DFT results

According to r2SCAN-L, BaNb7O9 in P4/mmm has a mean density of states in a window of roughly ±0.4 eV centred on EF of 0.276 states/eV per atom. According to OFR2, Hf substituting for Zr in Ca3ZrPd4 in P4/mmm (1 in 4) has a mean density of states in a window of roughly ±0.4 eV centred on EF of 0.481 states/eV per atom. According to DFT (PBEsol), Pt₁₂Sn₃Pb in Im-3m, No. 229 has a mean density of states in a window of roughly ±0.4 eV centred on EF of 0.338 states/eV per atom and a mixing enthalpy with respect to Pm-3m Pt₃Sn and Pm-3m Pt₃Pb of 0.939 meV atom⁻¹. At the TM level, Ta₁₀Ga₆N in P-31m, No. 162 (remark: doubtful: the average over energy may be far from the value at the Fermi level itself, and can even change the other way) shows a mean density of states in a window of roughly ±0.4 eV centred on EF of 0.399 states/eV per atom. According to r2SCAN+D3(BJ)+SOC, a hafnium atom occupying a scandium lattice site in Sc₄Rh₇Ge₆ in Im-3m, No. 229 (on 1 of 8 sublattice sites) has a mean density of states in a window of roughly ±0.4 eV centred on EF of 0.395 states/eV per atom. At the OFR2 level, a lead atom occupying a silver lattice site in Ba₄AgIn in P4/mmm, No. 123 (on 1 of 4 sublattice sites) shows a mean density of states in a window of roughly ±0.4 eV centred on EF of 0.942 states/eV per atom. According to DFT (r2SCAN), Sc₂HfPt₉ in P4/mmm, No. 123 has a mean density of states in a window of roughly ±0.4 eV centred on EF of 0.512 states/eV per atom. According to DFT (PBEsol), Ge substituting for As (next to 1 As, 2 Co and 1 Fe) in FeCoAs4 in P2/m (1 in 16) (remark: doubtful: the average over energy may be far from the value at the Fermi level itself, and can even change the other way) has a mean density of states in a window of roughly ±0.4 eV centred on EF of 0.385 states/eV per atom.